Computed values

[r²SCAN] Fe14RuIr in No. 65: states at the Fermi level = 0.68 per eV per atom